First-principles data

crystal & symmetry & theory & result \\
\hline
Au3Ga & Imm2 & r2SCAN & ⟨q$_{Bader}$⟩(Au) -0.25 e; ⟨q$_{Bader}$⟩(Ga) 0.76 e \\
Ca$_{3}$Pd$_{2}$Zn$_{2}$ & Pbcm & r2SCAN & palladium 4d occupation number per atom 9.7; occupied Pd 4d band center relative to the Fermi level -3.08 eV; zinc 3d occupation number per atom 10; occupied Zn 3d band center relative to the Fermi level -7.27 eV \\
La2AuAl6Ge4 & R-3m & r2SCAN & aluminum 3p occupation number per atom 2.0; occupied Al 3p band center relative to the Fermi level -4.54 eV; germanium 4s occupation number per atom 1.3; occupied Ge 4s band center relative to the Fermi level -9.22 eV; germanium 4p occupation number per atom 3.1; occupied Ge 4p band center relative to the Fermi level -3.28 eV \\
Ge$_{3}$La$_{2}$PPt$_{4}$ & Pm & r2SCAN & R at λ = 450 nm 44 %; R at λ = 550 nm 39 %; R at λ = 633 nm 48 %; R at λ = 650 nm 50 % \\
EuKO$_{2}$ & P6$_{3}$/mmc & r2SCAN & electron DOS mass m$_{de}$ 8.4 m_e; N$_{C}$ (300 K) 6.1e+20 cm^-3; splitting between the lowest CB and the next like-spin CB 0.00 eV; ΔE from CBM to opposite-spin CBM 3.18 eV; effective mass of holes 2.3 m_e; m$_{dh}$* 4.1 m_e \\
Pt2Ge & Pnma & r2SCAN & mean atomic volume 15.7 Å^3/atom \\
Mg$_{9}$Si$_{5}$ & R$\bar{3}$c & r2SCAN & intraband plasma frequency 0.77 eV; RMS Fermi velocity 3.21 ×10⁵ m/s; ρλ 295 ×10⁻¹⁶ Ω m²; lowest Drude plasma frequency 0.51 eV; largest principal plasma frequency 1.11 eV; ρ × λ (best axis) 161 ×10⁻¹⁶ Ω m² \\
Al$_{5}$Pd$_{4}$Y$_{2}$ & Fmmm & r2SCAN & intraband plasma frequency 3.54 eV; RMS Fermi velocity 5.45 ×10⁵ m/s; ρλ 22.4 ×10⁻¹⁶ Ω m²; lowest Drude plasma frequency 3.41 eV; largest principal plasma frequency 3.67 eV; ρ × λ (best axis) 21.6 ×10⁻¹⁶ Ω m² \\
Ti2NbGe2 & P4/mbm & r2SCAN & mean interband ε″ (800–2500 nm) 34 \\
Ca2Pd4Al3 & Cmce & r2SCAN & mean Bader atomic volume of calcium 13.2 Å³; mean Bader atomic volume of palladium 26.6 Å³; mean Bader atomic volume of aluminum 9.8 Å³ \\
NdPtSn & Pnma & r2SCAN & intraband plasma frequency 3.35 eV; RMS Fermi velocity 4.37 ×10⁵ m/s; ρλ 20.6 ×10⁻¹⁶ Ω m²; lowest Drude plasma frequency 2.65 eV; largest principal plasma frequency 4.34 eV; ρ × λ (best axis) 11.9 ×10⁻¹⁶ Ω m² \\
AgIrTi$_{4}$ & P4/mmm & r2SCAN & real part of the dielectric function at 633 nm 2.2; absorptive part ε$_{2}$ of the complex permittivity for 633 nm light 27 \\
Cs$_{2}$Cu$_{2}$PaS$_{4}$ & C2/m & HSE06 & computed energy band gap 1.41 eV \\
Co$_{2}$H$_{12}$Ra$_{3}$ & P$\bar{3}$m1 & r2SCAN + SOC & spin splitting of the valence band 0.00 meV; spin-splitting parameter α of the valence band 0.00 eV Å; spin-splitting energy ΔE (CB) 0.00 meV; spin-splitting parameter α of the conduction band 0.00 eV Å \\
Ge$_{12}$P$_{3}$Si$_{17}$ & P1 & r2SCAN & E$_{f}$ 0.05 eV atom⁻¹ \\
Cu3I2Cl & Imm2 & r2SCAN+rVV10 & E above hull 52 meV/atom; energy of cohesion 3.06 eV atom⁻¹; crystal density 5.55 g cm⁻³; formation energy E$_{f}$ calculated with spin–orbit coupling (SOC) -0.278 eV atom⁻¹ \\